Co9 Ta2 Ti1 (P-3m1) by DFT (PBE) → volumetric mass density 11.03 g/cm^3, average distance from each atom to its closest neighbor 2.540 angstrom, lattice constant a 5.112 angstrom, c 6.257 angstrom, ⟨dNN⟩ (Ti site, 12-fold coordination) 2.545 angstrom
Hf2 S6 Ti1 (C2/m), +1% (001) biaxial strain by r²SCAN+D3(BJ) → longest Hf–X distance (X = first-shell neighbor) 2.554 angstrom, out-of-plane strain normal to (001) -0.429 %
C3 Ge3 Si5 Sn1 (P3m1), uniaxial strain ∥ [0001]: -1% by PET-MAD-S 1.6 (machine-learned potential) → average volume per atom 16 Å3/atom
CdI2 (cadmium(II) iodide), 2D slab, both in-plane lattice constants changed by -0.8% by MS2 → computed Eg 2.8 eV